Simulation summary

crystal; case; functional; remark; site-projected s spin magnetisation (PAW sphere) [electrons]; atomic p spin population (PAW sphere) [electrons]; on-site d spin population (PAW sphere) [electrons]
low-density a-InGaZnO4 (ρ = 4.75 g/cm³); "Zn atom (neighbours O at 1.88, 1.91 and 1.96 Å; H at 1.57 Å; nearest metal Ga at 2.86 Å; 1.57 Å from the defect) at interstitial H (charge 0; as H on metal; nearest metals Zn at 1.6 Å, Ga at 3.5 Å, Ga at 4.1 Å, Ga at 4.2 Å and In at 4.4 Å)"; HSE06 on r²SCAN geometries; "a learned potential made the glass; this form is never the stable one in HSE06"; -0.014; 0.031; 0.136